r²SCAN run on monoclinic La2Pd4Pt2Si (space group #12) finished: density of states N(E) averaged over approximately EF ± 0.2 eV = 0.389 states/eV per atom